Simulation summary

- Ba4NiO6 (#167), neutral oxygen vacancy (V_O), O-rich growth conditions: r2SCAN+rVV10 defect formation energy 2.7 eV
- Ta2NiPt3 (#25), neutral nickel vacancy (V_Ni), Ni-rich growth conditions: r²SCAN defect formation energy 1.6 eV
- ZnGe2P2 (I41/amd), neutral Zn vacancy, Zn-rich: r²SCAN defect formation energy 2.1 eV
- Ca16Si3Sb2Te7 (#1), neutral tellurium vacancy (V_Te), Te-rich growth conditions: r2SCAN+rVV10 defect formation energy 4.3 eV
- Ba10CuB5N12 (#12), neutral barium vacancy (V_Ba), Ba-rich growth conditions: r2SCAN+rVV10 defect formation energy 1.8 eV
- KTlBr4 (#107), neutral thallium vacancy (V_Tl), Tl-rich growth conditions: r2SCAN+rVV10 defect formation energy 2.6 eV
- ScZrAgGa (#216), neutral gallium vacancy (V_Ga), Ga-rich growth conditions: r²SCAN defect formation energy 2.6 eV
- Tl5Ir3O14 (#166), neutral oxygen vacancy (V_O), O-rich growth conditions: r²SCAN defect formation energy 1.3 eV
- HfTi2VO6 (#146), neutral oxygen vacancy (Vac_O), O-rich growth conditions: r²SCAN defect formation energy 6.3 eV
- La2N2S (#15), neutral lanthanum vacancy (V_La), La-rich growth conditions: r²SCAN defect formation energy 5.1 eV
- Ba2ZrWO6 (Fm-3m), neutral O vacancy, O-rich: r²SCAN defect formation energy 6.4 eV
- Zr4AlC2 (#63), neutral carbon vacancy (V_C), C-rich growth conditions: r²SCAN defect formation energy 2.4 eV
- CeHf6O9N3 (P1), neutral N vacancy, N-rich: r²SCAN defect formation energy 4.3 eV
- CoPt2Al6 (#71), neutral cobalt vacancy (V_Co), Co-rich growth conditions: r²SCAN defect formation energy 1.4 eV
- HgMoO4 (#15), neutral oxygen vacancy (V_O), O-rich growth conditions: r2SCAN+U defect formation energy 3.1 eV
- Zr7RhCdIn (#123), neutral indium vacancy (V_In), In-rich growth conditions: GGA-PBEsol defect formation energy 3.9 eV
- Mo9Se11 (#176), neutral selenium vacancy (V_Se), Se-rich growth conditions: r²SCAN defect formation energy 2.5 eV
- ScHfZn4 (#216), neutral zinc vacancy (V_Zn), Zn-rich growth conditions: r²SCAN defect formation energy 1.9 eV
- GeSe (#40), neutral selenium vacancy (V_Se), Se-rich growth conditions: r2SCAN+D4 defect formation energy 2.2 eV
- KBa7Hf4Ta4O24 (#215), neutral oxygen vacancy (V_O), O-rich growth conditions: r²SCAN defect formation energy 7.1 eV
- KSr7As3Te3 (R3), neutral Te vacancy, Te-rich: r2SCAN+rVV10 defect formation energy 4.5 eV
- TiNb(PO4)3 (R3c), neutral O vacancy, O-rich: HSE defect formation energy 4.4 eV
- Bi5As11O23 (#1), neutral bismuth vacancy (V_Bi), Bi-rich growth conditions: r²SCAN defect formation energy 1.3 eV
- BaNiO3 (R-3m), neutral O vacancy, O-rich: r²SCAN defect formation energy 0.9 eV